Computed values

HSE06 predicts that a fluorine–lanthanum defect pair (F(O)–La(Hf)) in o-HfO2 in Pca2_1 (charge -1, spin 1/2, on the O site with 3 Hf at a mean 2.10 Å, about C1 symmetry, nucleus: Hf with 7 O at 2.03 to 2.26 Å, 5.74 Å from the atom with the most spin) (remark: this charge is never the stable one; the electron may be partly the host's own) has a site spin magnetisation (Voronoi-cell integration) of 0.004 electrons and an integrated d spin density inside the atomic PAW sphere of 0.003 electrons.

DD-PBE0 on HSE06 geometries predicts that a titanium–hydrogen defect pair (Ti(Hf)–H(i)) in ordered Hf0.5Zr0.5O2 in Pc (polar orthorhombic phase, Hf and Zr in alternate (001) planes, charge -2, spin 1/2, about C1 symmetry, nucleus: Zr with 7 O at 2.05 to 2.25 Å, 3.42 Å from the atom with the most spin) has a site spin magnetisation (Voronoi-cell integration) of 0.002 electrons.

HSE06 gives substitutional copper on the hafnium site (Cu(Hf)) in HfSiO4 in I4_1/amd (charge 0, spin 3/2, about Cs symmetry, nucleus: Hf with 8 O at 2.08 to 2.27 Å, 3.85 Å from the atom with the most spin) (remark: a lower, rearranged state exists; the ground state is unsure) a site spin magnetisation (Voronoi-cell integration) of -0.009 electrons and an integrated d spin density inside the atomic PAW sphere of -0.009 electrons.

r2SCAN on HSE06 geometries gives a carbon–scandium defect pair (C(Si)–Sc(Si)) in 4H-SiC (4H polytype, charge 0, spin 1/2, on the hexagonal site of Si and the quasi-cubic site of Si, about Cs symmetry, nucleus: Sc with 4 C at 2.10 to 2.23 Å, part of the defect, 3.0 Å from the atom with the most spin) a site spin magnetisation (Voronoi-cell integration) of 0.008 electrons.

r2SCAN on HSE06 geometries gives a silicon–vacancy defect pair (Si(Al)–V(O)) in θ-Al2O3 (charge 0, spin 1/2, on the Al site with 4 O at a mean 1.77 Å and the O site with 3 Al at a mean 1.79 Å, about C1 symmetry, nucleus: O with 1 Si at 1.70 Å and 2 Al at 1.88 to 1.94 Å, 4.27 Å from the atom with the most spin) a site spin magnetisation (Voronoi-cell integration) of 0.031 electrons.

DD-PBE0 on HSE06 geometries gives a silicon–oxygen defect pair (Si(Zr)–O(i)) in monoclinic ZrO2 in P2_1/c (charge -1, spin 1/2, about C1 symmetry, nucleus: Si with 4 O at 1.63 to 1.65 Å, part of the defect, 1.63 Å from the atom with the most spin) (remark: this charge is never the stable one) a site spin magnetisation (Voronoi-cell integration) of 0.012 electrons.

DD-PBE0 on HSE06 geometries predicts that an aluminum–nitrogen defect pair (Al(Ge)–N(Ge)) in α-Ge (at the measured lattice, charge -1, spin 1/2, about Cs symmetry, nucleus: Ge with 4 Ge at 2.45 Å, 6.2 Å from the atom with the most spin, mean of 2 alike) (remark: this charge is never the stable one) has a site spin magnetisation (Voronoi-cell integration) of 0.021 electrons.

DD-PBE0 on HSE06 geometries gives substitutional rhodium on the tin site (Rh(Sn)) in tetragonal rutile SnO2 (charge 0, spin 1/2, about D2h symmetry, nucleus: Sn with 6 O at 2.06 to 2.07 Å, 5.87 Å from the atom with the most spin, mean of 4 alike) a site spin magnetisation (Voronoi-cell integration) of 0.000 electrons.

DD-PBE0 on HSE06 geometries gives a fluorine–nitrogen defect pair (F(O)–N(O)) in A-type La2O3 (charge -1, spin 1/2, on the O site with 6 La at a mean 2.73 Å and the O site with 4 La at a mean 2.39 Å, about Cs symmetry, nucleus: La with 7 O at 2.36 to 2.90 Å, with the most spin, mean of 2 alike) (remark: this charge is never the stable one; the defect's images may have set the spin's place) a site spin magnetisation (Voronoi-cell integration) of 0.102 electrons.

r2SCAN on HSE06 geometries predicts that a gold–manganese defect pair (Au(Si)–Mn(i)) in diamond cubic Si (charge -1, spin 5/2, about C3v symmetry, nucleus: Mn with 9 Si at 2.50 to 2.76 Å and 1 Au at 2.52 Å, part of the defect and with the most spin) (remark: sensitive to the k-mesh) has a site spin magnetisation (Voronoi-cell integration) of 3.840 electrons.

r2SCAN on HSE06 geometries gives Ge on Y's site next to a vacancy of Y in cubic Y2O3 in Ia-3 (charge -1, spin 1/2, on the Y site with 6 O at a mean 2.28 Å and the Y site with 6 O at a mean 2.28 Å, about C1 symmetry, nucleus: Y with 6 O at 2.20 to 2.50 Å, 2.22 Å from the atom with the most spin) (remark: this charge is never the stable one) a site spin magnetisation (Voronoi-cell integration) of -0.009 electrons.

PBEsol on HSE06 geometries predicts that substitutional gold on the gallium site (Au(Ga)) in 3C-GaP (charge +1, spin 3/2, about Td symmetry, nucleus: P with 3 Ga at 2.36 to 2.37 Å and 1 Au at 2.42 Å, 2.42 Å from the atom with the most spin, mean of 4 alike) (remark: the ground state is unsure; a mean over unlike nuclei or directions; not a gapped ground state in this method) has a site spin magnetisation (Voronoi-cell integration) of 0.266 electrons.

HSE06 gives substitutional niobium on the silicon site (Nb(Si)) in beta-Si3N4 (charge 0, spin 1/2, about Cs symmetry, nucleus: Si with 4 N at 1.70 to 1.73 Å, 3.2 Å from the atom with the most spin) a site spin magnetisation (Voronoi-cell integration) of 0.007 electrons, a local s-channel spin population (PAW-sphere projection) of 0.003 electrons, an atomic p spin population ρp (PAW sphere) of 0.005 electrons and an integrated d spin density inside the atomic PAW sphere of 0.001 electrons.